DFT results

orthorhombic ZnSnN2 [Pna21] by r2SCAN meta-GGA → volume 13.5 Å³ per atom
Mn<sub>4</sub>MgO<sub>8</sub> [No. 8] by r2SCAN+U → volume 10.4 Å³ per atom
RhCuTeSe<sub>3</sub> [No. 6] by r2SCAN meta-GGA → volume 20.7 Å³ per atom
Cr<sub>3</sub>Rb<sub>4</sub>Cl<sub>10</sub> [No. 2] by r2SCAN+U+rVV10 → volume 27.2 Å³ per atom
Na2YAuO3 [P4/mmm] by r2SCAN+rVV10 → volume 13.6 Å³ per atom
SrPbP2Se6 [P21] by r2SCAN+rVV10 → volume 26.4 Å³ per atom
InRbTeSe [No. 44] by r2SCAN+rVV10 → volume 33.8 Å³ per atom
ZnB2S4 [I-4] by DFT (PBE) → volume 15.9 Å³ per atom